* transition state of the gas-phase protolysis MoHCp(CO)3 + HI → MoHI(CO)3 + CpH, singlet PES: ωB97X-D3(BJ) H-C distance (forming bond) 1.20 Å, H-C Mayer bond order (forming bond) 0.66
* the transition state of the gas-phase protolysis Al(CH3)2Cl + CH3CH2OH → Al(CH3CH2O)(CH3)Cl + CH4, singlet path: ωB97X-D3(BJ) H-C distance (forming bond) 1.46 Å, H-C Mayer bond order (forming bond) 0.40
* first-order saddle point on the gas-phase protolysis pathway from SnH2(CH3)2 + H2 to SnH3(CH3) + CH4, singlet PES: ωB97X-D3(BJ) H-C distance (forming bond) 1.39 Å, H-C Mayer bond order (forming bond) 0.37
* transition state of the gas-phase protolysis Pt(CH3)CpI2 + HI → PtCpI3 + CH4, singlet PES: ωB97X-D3(BJ) H-C distance (forming bond) 1.31 Å, H-C Mayer bond order (forming bond) 0.45
* first-order saddle point on the gas-phase protolysis pathway from Ta(CH3O)2(CH3)Cl2 + CH3OH to Ta(CH3O)3Cl2 + CH4, singlet PES: ωB97X-D3(BJ) H-C distance (forming bond) 1.43 Å, H-C Mayer bond order (forming bond) 0.39
* transition state of the gas-phase protolysis MoHCp(CO)3 + CH3OH → MoH(CH3O)(CO)3 + CpH, singlet PES: ωB97X-V H-C distance (forming bond) 1.30 Å, H-C Mayer bond order (forming bond) 0.58
* first-order saddle point on the gas-phase protolysis pathway from BH(CH3)2 + H2 to BH2CH3 + CH4, singlet PES: ωB97X-D3(BJ) H-C distance (forming bond) 1.43 Å, H-C Mayer bond order (forming bond) 0.32
* the reactant complex of the gas-phase protolysis MgCp2 + N2H4 → Mg(NH2NH)Cp + CpH, singlet: ωB97X-D3(BJ) H-C distance (bond that the reaction forms) 2.59 Å, H-C Mayer bond order (bond that the reaction forms) 0.00
* first-order saddle point on the gas-phase protolysis pathway from SiHCl2CH3 + HCl to SiHCl3 + CH4, singlet PES: ωB97X-D3(BJ) H-C distance (forming bond) 1.25 Å, H-C Mayer bond order (forming bond) 0.48
* transition state of the gas-phase protolysis WH2Cp2 + PH3 → WH2(PH2)Cp + CpH, step 1 of the 2-step singlet mechanism: ωB97X-D3(BJ) H-C distance (bond that the reaction forms) 2.19 Å, H-C Mayer bond order (bond that the reaction forms) 0.06
* the reactant complex of the gas-phase protolysis Ir(CH2CHCHCH2)Cp + HCl → Ir(CH2CHCHCH2)Cl + CpH, singlet: ωB97X-D3(BJ) H-C distance (bond that the reaction forms) 2.72 Å, H-C Mayer bond order (bond that the reaction forms) 0.00
* first-order saddle point on the gas-phase protolysis pathway from Sn(CH3)3(OH) + H2O to Sn(CH3)2(OH)2 + CH4, singlet PES: ωB97X-D3(BJ) H-C distance (forming bond) 1.48 Å, H-C Mayer bond order (forming bond) 0.41
* product complex of the gas-phase protolysis Rh(CH2CHCHCH2)Cp + CH3OH → Rh(CH2CHCHCH2)(CH3O) + CpH, spin multiplicity 1: ωB97X-D3(BJ) H-C distance (bond that the reaction forms) 1.10 Å, H-C Mayer bond order (bond that the reaction forms) 0.93
* pre-reaction complex of the gas-phase protolysis Nb(CH3)3Cl2 + HCOOH → Nb(HCOO)(CH3)2Cl2 + CH4, spin multiplicity 1: ωB97X-D3(BJ) H-C distance (bond that the reaction forms) 3.51 Å, H-C Mayer bond order (bond that the reaction forms) 0.00
* first-order saddle point on the gas-phase protolysis pathway from TaH(CH3)2Cl2 + H2 to TaH2(CH3)Cl2 + CH4, singlet PES: ωB97X-D3(BJ) H-C distance (forming bond) 1.49 Å, H-C Mayer bond order (forming bond) 0.28
* transition state of the gas-phase protolysis Ru(CH3)Cp(CO)2 + HCl → Ru(CH3)Cl(CO)2 + CpH, singlet PES: ωB97X-V H-C distance (forming bond) 1.86 Å, H-C Mayer bond order (forming bond) 0.12